First-principles data

According to DFT-LDA, FeCuSe2 (space group R-3m) (initial structure: R-3m) has an electronic density of states near the Fermi level (within about 0.2 eV) of 0.654 states/eV per atom, a mean magnitude of the group velocity on the Fermi surface of 3.878 10⁵ m/s, a spin polarization around the Fermi energy of -23.00 % and a highest spin moment of any atom of 2.824 μ_B.

At the PET-MAD-S 1.6 (machine-learned potential) level, Ga2BAs3 (space group P3m1) (+1.2% biaxial strain in the (10-10) plane) shows an E(ε) − E(0) of 3.375 meV/atom and a direction-averaged in-plane stress σ_ip (positive for tension) of 2.173 GPa.

According to PET-OMat-S (machine-learned potential), Mo3CrN4 (space group C2/m) has a formation energy from the elements of -0.50 eV atom⁻¹.

At the GGA-PBEsol level, β-Si3N4 shows an orientationally averaged effective hole mass (harmonic average) of 1.013 mₑ.

At the GGA-PBEsol level, MnPdFe2 (space group P3m1) (remark: not the ground state; doubtful) shows a mean atomic volume of 11.4 Å3/atom.

At the DFT-LDA level, Li2KBN2 (space group I4/mmm) (ε_biax = +1% in the (110) plane) (remark: without LO-TO splitting) shows a highest-frequency Γ mode without LO–TO splitting of 1705 1/cm.

At the HSEsol level, anatase TiO2 (space group I41/amd) (-1% biaxial strain in the (100) plane) shows a calculated E_g^dir of 3.951 eV. In experiments on unstrained TiO2 (anatase, I41/amd), the smallest direct gap is 3.5 eV.

According to GGA-PBE, PtNi3Si4 (space group Pm) (+0.5% biaxial strain in the (001) plane) has an electronic density of states near the Fermi level (within about 0.2 eV) of 0.304 states/eV per atom, an E(ε) − E(0) of 0.539 meV/atom and a direction-averaged in-plane stress σ_ip (positive for tension) of 1.345 GPa.